{"compound": "Li4Al2GaBSe8", "space_group": "C2", "method": "DFT-HSE06", "mean distance from B to its 4 nearest neighbours [Å]": 2.084, "mean distance from Ga to its 4 nearest neighbours [Å]": 2.397}